Simulation summary

CsFe2Br8 in C2/m, monoclinic was studied in r2SCAN+U+rVV10, where its mean Cs Bader volume equals 37.7 Å³, its mean Fe Bader volume equals 12.0 Å³ and its mean Br Bader volume equals 38.9 Å³.

Ba6Mn5O16 in Cmce was studied in r2SCAN+U, where its mean Ba Bader volume equals 22.8 Å³, its mean Mn Bader volume equals 6.6 Å³ and its mean O Bader volume equals 13.0 Å³.

MnGeON in P4/nmm was studied in r2SCAN+rVV10, where its mean Mn Bader volume equals 10.0 Å³, its mean Ge Bader volume equals 17.3 Å³, its mean O Bader volume equals 13.0 Å³ and its mean N Bader volume equals 14.3 Å³.

La6CoIr2 in P21/c was studied in r2SCAN meta-GGA, where its mean La Bader volume equals 29.5 Å³, its mean Co Bader volume equals 23.4 Å³ and its mean Ir Bader volume equals 35.1 Å³.

Within r2SCAN+rVV10, RbNaTl2Br8 in I-4, tetragonal is found to have a mean Rb Bader volume of 26.7 Å³, a mean Na Bader volume of 10.9 Å³, a mean Tl Bader volume of 22.4 Å³ and a mean Br Bader volume of 39.8 Å³.

Ag4AuZn in Amm2 was studied in r2SCAN meta-GGA, where its mean Ag Bader volume equals 16.9 Å³, its mean Au Bader volume equals 19.3 Å³ and its mean Zn Bader volume equals 14.1 Å³.

Within r2SCAN meta-GGA, Sc5Ni4Ge4Si2 in Immm is found to have a mean Sc Bader volume of 11.2 Å³, a mean Ni Bader volume of 15.3 Å³, a mean Ge Bader volume of 20.6 Å³ and a mean Si Bader volume of 19.2 Å³.

La4Sn5Si2 in P2/m, monoclinic was studied in r2SCAN meta-GGA, where its mean La Bader volume equals 24.5 Å³, its mean Sn Bader volume equals 32.3 Å³ and its mean Si Bader volume equals 24.8 Å³.

Within r2SCAN meta-GGA, CuAuGa2Se4 in I-42m, tetragonal is found to have a mean Cu Bader volume of 15.2 Å³, a mean Au Bader volume of 26.4 Å³, a mean Ga Bader volume of 15.2 Å³ and a mean Se Bader volume of 28.3 Å³.

La3NiPd2Sn3 in P-62m, hexagonal was studied in r2SCAN meta-GGA, where its mean La Bader volume equals 22.1 Å³, its mean Ni Bader volume equals 16.6 Å³, its mean Pd Bader volume equals 24.7 Å³ and its mean Sn Bader volume equals 26.1 Å³.

CaGaO(BO3) in Ccc2, orthorhombic was studied in r2SCAN meta-GGA, where its mean Ca Bader volume equals 12.6 Å³, its mean Ga Bader volume equals 8.7 Å³, its mean B Bader volume equals 1.6 Å³ and its mean O Bader volume equals 16.9 Å³.

Ti2W3As4 in Cm, monoclinic was studied in r2SCAN meta-GGA, where its mean Ti Bader volume equals 10.0 Å³, its mean W Bader volume equals 16.6 Å³ and its mean As Bader volume equals 21.0 Å³.

Within r2SCAN+rVV10, NaYGeCl6 in P-31c, trigonal is found to have a mean Na Bader volume of 9.5 Å³, a mean Y Bader volume of 13.9 Å³, a mean Ge Bader volume of 16.1 Å³ and a mean Cl Bader volume of 32.8 Å³.

Rb2Po in Fm-3m was studied in r2SCAN+rVV10, where its mean Rb Bader volume equals 34.2 Å³ and its mean Po Bader volume equals 76.3 Å³.

Within r2SCAN meta-GGA, YHfFe10 in Pmmm, orthorhombic is found to have a mean Y Bader volume of 14.8 Å³, a mean Hf Bader volume of 14.9 Å³ and a mean Fe Bader volume of 14.2 Å³.

KGaThBr6 in P-31c, trigonal was studied in r2SCAN+rVV10, where its mean K Bader volume equals 22.4 Å³, its mean Ga Bader volume equals 23.8 Å³, its mean Th Bader volume equals 21.4 Å³ and its mean Br Bader volume equals 43.5 Å³.

NbV2Sb in Ama2, orthorhombic was studied in r2SCAN meta-GGA, where its mean Nb Bader volume equals 16.4 Å³, its mean V Bader volume equals 12.5 Å³ and its mean Sb Bader volume equals 22.9 Å³.

Within r2SCAN meta-GGA, Hf4CuGa in P4/mcc, tetragonal is found to have a mean Hf Bader volume of 18.7 Å³, a mean Cu Bader volume of 18.7 Å³ and a mean Ga Bader volume of 20.8 Å³.

Mg3ZrIr4 in P4/mmm, tetragonal was studied in r2SCAN meta-GGA, where its mean Mg Bader volume equals 4.9 Å³, its mean Zr Bader volume equals 11.7 Å³ and its mean Ir Bader volume equals 24.4 Å³.

cubic cesium calcium bromide was studied in r2SCAN+rVV10, where its mean Cs Bader volume equals 41.6 Å³, its mean Ca Bader volume equals 13.1 Å³ and its mean Br Bader volume equals 41.9 Å³.

BaCo(CO3)F2 in P63, hexagonal was studied in r2SCAN+U, where its mean Ba Bader volume equals 22.8 Å³, its mean Co Bader volume equals 9.6 Å³, its mean C Bader volume equals 2.8 Å³, its mean O Bader volume equals 12.6 Å³ and its mean F Bader volume equals 13.8 Å³.

Within r2SCAN meta-GGA, Cr3GaC in Cmcm, orthorhombic is found to have a mean Cr Bader volume of 10.9 Å³, a mean Ga Bader volume of 16.5 Å³ and a mean C Bader volume of 10.0 Å³.

Ca3Mg in P4/mmm, tetragonal was studied in r2SCAN meta-GGA, where its mean Ca Bader volume equals 30.2 Å³ and its mean Mg Bader volume equals 59.0 Å³.

NbV4W5 in P4/mmm, tetragonal was studied in r2SCAN meta-GGA, where its mean Nb Bader volume equals 13.9 Å³, its mean V Bader volume equals 10.2 Å³ and its mean W Bader volume equals 18.8 Å³.

In3SbS6 in P21/m, monoclinic was studied in r2SCAN+rVV10, where its mean In Bader volume equals 16.2 Å³, its mean Sb Bader volume equals 20.2 Å³ and its mean S Bader volume equals 26.8 Å³.

Within r2SCAN meta-GGA, KAu5 in P6/mmm, hexagonal is found to have a mean K Bader volume of 18.7 Å³ and a mean Au Bader volume of 21.9 Å³.

Y3ScSn2C in Immm, orthorhombic was studied in r2SCAN meta-GGA, where its mean Y Bader volume equals 17.1 Å³, its mean Sc Bader volume equals 11.8 Å³, its mean Sn Bader volume equals 45.6 Å³ and its mean C Bader volume equals 18.1 Å³.

NbMnRuRh in F-43m, cubic was studied in r2SCAN meta-GGA, where its mean Nb Bader volume equals 12.8 Å³, its mean Mn Bader volume equals 10.9 Å³, its mean Ru Bader volume equals 18.1 Å³ and its mean Rh Bader volume equals 18.0 Å³.

RbAcTiSe4 in P21/m, monoclinic was studied in r2SCAN+rVV10, where its mean Rb Bader volume equals 29.1 Å³, its mean Ac Bader volume equals 25.8 Å³, its mean Ti Bader volume equals 10.7 Å³ and its mean Se Bader volume equals 39.4 Å³.

Na4Ce3PaTe8 in R-3m, rhombohedral was studied in r2SCAN+rVV10, where its mean Na Bader volume equals 10.2 Å³, its mean Ce Bader volume equals 23.0 Å³, its mean Pa Bader volume equals 24.4 Å³ and its mean Te Bader volume equals 49.8 Å³.

Nb2Ir2GeSi in Pm, monoclinic was studied in r2SCAN meta-GGA, where its mean Nb Bader volume equals 13.8 Å³, its mean Ir Bader volume equals 22.8 Å³, its mean Ge Bader volume equals 17.0 Å³ and its mean Si Bader volume equals 15.2 Å³.

Cu2PuI8 in C2/m was studied in r2SCAN+U+rVV10, where its mean Cu Bader volume equals 16.1 Å³, its mean Pu Bader volume equals 20.8 Å³ and its mean I Bader volume equals 46.1 Å³.